crystal & space group & case & method & remark & result & lab value \\
\hline
NdBi2O4Br & P4/mmm & Sn on Bi's site & r2SCAN with HSE06 band edges & 4f levels left out & ε(+/0) − E$_{v}$ 1.26 eV; E$_{c}$ − ε(+/0) 0.88 eV; ε(0/-) − E$_{v}$ 1.61 eV; E$_{c}$ − ε(0/-) 0.53 eV & - \\
C$_{15}$H$_{13}$F & #9 & oxygen atom occupying a fluorine lattice site (O$_{\mathrm{F}}$) & r2SCAN+rVV10 with HSE06 band edges & - & ε(0/-) − E$_{v}$ 2.50 eV; E$_{c}$ − ε(0/-) 1.72 eV & - \\
tetragonal LaVO4 & I41/amd & F on O's site & r2SCAN with HSE06 band edges & - & ε(+/0) − E$_{v}$ 3.43 eV; E$_{c}$ − ε(+/0) 1.15 eV & - \\
InP & - & magnesium atom occupying an indium lattice site (Mg$_{\mathrm{In}}$) & HSE06 & - & ε(0/-) − E$_{v}$ 0.04 eV; E$_{c}$ − ε(0/-) 1.37 eV & InP (F-43m): defect level above the valence band = 41 meV (for Mg, shallow acceptor, cation site), defect level above the valence band = 41 meV, or 0.041 eV (for Mg, acceptor) \\
BaAgSb & #194 & strontium atom occupying a silver lattice site (Sr$_{\mathrm{Ag}}$) & r2SCAN+rVV10 with HSE06 band edges & - & ε(+/0) − E$_{v}$ 0.46 eV; E$_{c}$ − ε(+/0) 0.05 eV & - \\
AcScF6 & R-3 & F vacancy & r2SCAN with HSE06 band edges & - & ε(+/0) − E$_{v}$ 7.26 eV; E$_{c}$ − ε(+/0) 1.77 eV; ε(0/-) − E$_{v}$ 8.24 eV; E$_{c}$ − ε(0/-) 0.79 eV & - \\
Ba$_{5}$V$_{3}$O$_{12}$F apatite & - & chlorine atom occupying an oxygen lattice site (Cl$_{\mathrm{O}}$), site 12i at 0.09 0.35 0.58 & r2SCAN with HSE06 band edges & further charges may be stable & ε(+/0) − E$_{v}$ 3.70 eV; E$_{c}$ − ε(+/0) 1.98 eV & - \\
GaP & - & hydrogen at an interstitial site (H$_{\mathrm{i}}$) & HSE06 & - & ε(+/-) − E$_{v}$ 1.29 eV; E$_{c}$ − ε(+/-) 0.95 eV & - \\
Sr$_{2}$CaO$_{3}$ & #164 & oxygen self-interstitial (O$_{\mathrm{i}}$) & r2SCAN with HSE06 band edges & - & ε(+/0) − E$_{v}$ 0.56 eV; E$_{c}$ − ε(+/0) 4.31 eV; ε(0/2-) − E$_{v}$ 3.04 eV; E$_{c}$ − ε(0/2-) 1.83 eV & - \\
AgZn2GaSe4 & I-42m & Ga vacancy & HSE06 & further charges may be stable & ε(2-/3-) − E$_{v}$ 1.55 eV; E$_{c}$ − ε(2-/3-) 0.29 eV & - \\
ordered Ga$_{0.25}$Al$_{0.75}$N & #6 & carbon atom occupying a nitrogen lattice site (C$_{\mathrm{N}}$), site 1a at 0.39 0 1.0 & r2SCAN with HSE06 band edges & - & ε(0/-) − E$_{v}$ 1.65 eV; E$_{c}$ − ε(0/-) 3.28 eV & - \\
cubic ZrW$_{2}$O$_{8}$ & #198 & aluminum atom occupying a zirconium lattice site (Al$_{\mathrm{Zr}}$) & HSE06 & further charges may be stable & ε(0/-) − E$_{v}$ 1.32 eV; E$_{c}$ − ε(0/-) 3.86 eV & - \\
YBiO$_{3}$ & #161 & hydrogen at an interstitial site (H$_{\mathrm{i}}$) & r2SCAN with HSE06 band edges & further charges may be stable & ε(+/-) − E$_{v}$ 2.95 eV; E$_{c}$ − ε(+/-) 1.36 eV & - \\
beta-Ga2O3 & C2/m & Li on Ga's site next to Li on Ga's site & r²SCAN & - & ε(0/-) − E$_{v}$ 0.90 eV; ε(-/3-) − E$_{v}$ 1.31 eV & - \\
Sr2MgH6 & P-3m1 & Na on Sr's site & DD-RSH-CAM & - & ε(+/-) − E$_{v}$ 1.83 eV; E$_{c}$ − ε(+/-) 2.73 eV & - \\
BaAlNbO$_{5}$ & #15 & silicon atom occupying an aluminum lattice site (Si$_{\mathrm{Al}}$) & DD-RSH-CAM & further charges may be stable & ε(+/0) − E$_{v}$ 4.79 eV; E$_{c}$ − ε(+/0) 1.09 eV & - \\
double perovskite Ca$_{2}$MgWO$_{6}$ & - & magnesium vacancy defect (Vac$_{\mathrm{Mg}}$) & HSE06 & further charges may be stable & ε(4+/2+) − E$_{v}$ 1.16 eV; E$_{c}$ − ε(4+/2+) 3.69 eV; ε(2+/2-) − E$_{v}$ 1.53 eV; E$_{c}$ − ε(2+/2-) 3.31 eV & - \\
zinc-blende BAs & - & hydrogen at an interstitial site (H$_{\mathrm{i}}$) & HSE06 & - & ε(+/0) − E$_{v}$ 0.63 eV; E$_{c}$ − ε(+/0) 1.19 eV; ε(0/-) − E$_{v}$ 0.97 eV; E$_{c}$ − ε(0/-) 0.85 eV & - \\
CdBeTe$_{2}$ & #122 & tellurium self-interstitial (Te$_{\mathrm{i}}$) & HSE06 & - & ε(-/2-) − E$_{v}$ 2.46 eV; E$_{c}$ − ε(-/2-) 0.27 eV & - \\
HgCdTeSe & #160 & indium atom occupying a cadmium lattice site (In$_{\mathrm{Cd}}$) & HSE06 & - & ε(+/0) − E$_{v}$ 0.40 eV; E$_{c}$ − ε(+/0) 0.00 eV & - \\
MgCdTe2 & Pmn21 & Li on Mg's site & r2SCAN+rVV10 with HSE06 band edges & further charges may be stable & ε(0/-) − E$_{v}$ 0.31 eV; E$_{c}$ − ε(0/-) 2.04 eV & - \\
InGaZnO$_{4}$ & #10 & nitrogen atom occupying an oxygen lattice site neighboring a gallium vacancy defect (N$_{\mathrm{O}}$–Vac$_{\mathrm{Ga}}$), an ordered alloy & r²SCAN & the host may rearrange around N_O–v_Ga(+4); N_O–v_Ga(+4) may not be converged; the host may rearrange around N_O–v_Ga(+2) & ε(4+/2+) − E$_{v}$ 0.10 eV & - \\
ordered Hf$_{0.5}$Zr$_{0.5}$O$_{2}$ & #7 & gallium atom occupying a hafnium lattice site neighboring a tantalum atom occupying a hafnium lattice site (Ga$_{\mathrm{Hf}}$–Ta$_{\mathrm{Hf}}$), an ordered alloy & PBE0 & some electrons of Ga_Hf–Ta_Hf(-4) may be the host's own; some electrons of Ga_Hf–Ta_Hf(-5) may be the host's own; Ga_Hf–Ta_Hf(-5) may not be converged; the host may rearrange around Ga_Hf–Ta_Hf(-5); the host may rearrange around Ga_Hf–Ta_Hf(-4) & ε(4-/5-) − E$_{v}$ 5.86 eV & - \\
Al2Sn(BO3)2F2 & I41/amd & Cl on O's site, site 32i at 0.1 0.13 0.72 & r2SCAN with HSE06 band edges & - & ε(+/0) − E$_{v}$ 3.65 eV; E$_{c}$ − ε(+/0) 1.68 eV; ε(0/-) − E$_{v}$ 3.69 eV; E$_{c}$ − ε(0/-) 1.64 eV & - \\
α-As2Te3 & C2/m & interstitial H & r2SCAN+rVV10 with HSE06 band edges & - & ε(+/-) − E$_{v}$ 0.39 eV; E$_{c}$ − ε(+/-) 0.37 eV & - \\
β-TaON & P21/c & Ta vacancy & HSE06 & further charges may be stable & ε(3+/+) − E$_{v}$ 1.42 eV; E$_{c}$ − ε(3+/+) 1.73 eV; ε(+/5-) − E$_{v}$ 2.07 eV; E$_{c}$ − ε(+/5-) 1.08 eV & - \\
GeS$_{2}$ & #122 & antimony atom occupying a germanium lattice site (Sb$_{\mathrm{Ge}}$) & HSE06 & - & ε(+/0) − E$_{v}$ 1.88 eV; E$_{c}$ − ε(+/0) 1.82 eV; ε(0/-) − E$_{v}$ 2.01 eV; E$_{c}$ − ε(0/-) 1.69 eV & - \\
Ba2Ti4O9F2 & C2/m & Cr on Ti's site, site 4i at 0.17 0 0.23 & DD-RSH-CAM & further charges may be stable & ε(2+/+) − E$_{v}$ 0.39 eV; E$_{c}$ − ε(2+/+) 5.03 eV; ε(+/0) − E$_{v}$ 1.45 eV; E$_{c}$ − ε(+/0) 3.97 eV; ε(0/-) − E$_{v}$ 1.95 eV; E$_{c}$ − ε(0/-) 3.47 eV & - \\
MgSiP2 & Pna21 & Si on P's site, site 4a at 0.1 0.15 0.4 & DD-RSH-CAM & - & ε(+/0) − E$_{v}$ 0.61 eV; E$_{c}$ − ε(+/0) 2.11 eV; ε(0/-) − E$_{v}$ 1.24 eV; E$_{c}$ − ε(0/-) 1.48 eV & - \\
Ba2NH & R-3m & Si on N's site & r2SCAN with HSE06 band edges & - & ε(3+/2+) − E$_{v}$ 1.12 eV; E$_{c}$ − ε(3+/2+) 0.86 eV & - \\
Sr$_{3}$Al$_{2}$As$_{4}$ & #15 & arsenic vacancy defect (Vac$_{\mathrm{As}}$), site 8f at 0.16 0.08 0.57 & r2SCAN+rVV10 with HSE06 band edges & further charges may be stable & ε(2+/+) − E$_{v}$ 0.14 eV; E$_{c}$ − ε(2+/+) 1.64 eV; ε(+/0) − E$_{v}$ 1.08 eV; E$_{c}$ − ε(+/0) 0.70 eV; ε(0/-) − E$_{v}$ 1.35 eV; E$_{c}$ − ε(0/-) 0.42 eV & - \\
HoCuS$_{2}$ & #62 & magnesium atom occupying a copper lattice site (Mg$_{\mathrm{Cu}}$) & r2SCAN with HSE06 band edges & 4f levels left out & ε(+/0) − E$_{v}$ 2.58 eV; E$_{c}$ − ε(+/0) 0.05 eV & - \\